DFT results

tetragonal AuLa2LiO2Te2 [P-4m2, no. 115], +1.5% equibiaxial strain in (001), other strain components zero by r2SCAN -> theoretical minimum direct energy gap 1.652 eV
tetragonal AgLi5Sb2O8 [P-4, no. 81] by HSE06 (remark: doubtful) -> direction-averaged hole mass mh (harmonic mean) 5.211 m0
orthorhombic Al2GaN3 [Imm2, no. 44], using the ScAl2N3 cell parameters by r2SCAN (remark: without LO-TO splitting) -> top zone-centre optical mode 646 cm⁻¹
tetragonal Ni2PdWGe2 [P4mm, no. 99] by HSE06 -> ΔEf -0.2 eV/atom
hexagonal Pd2Ge [P-62m, no. 189], +2% (0001) biaxial strain by PBEsol -> wavenumber of the lowest-lying optical phonon at the Brillouin zone centre (negative if imaginary) 64.39 cm⁻¹
Ga3AlN3As [Pm] by WC -> density of electronic states g(E) within roughly 0.2 eV on either side of the Fermi level 0.053 states/eV per atom
cubic AlIrMnTa [F-43m, no. 216], +0.75% uniaxial deformation along [111] by LDA -> volume per atom 14 A^3/atom
tetragonal PdCo2Ni [P4mm, no. 99] by vdW-DF-cx (remark: doubtful: it includes the strain energy of another functional's geometry) -> ΔEf 0.0 eV/atom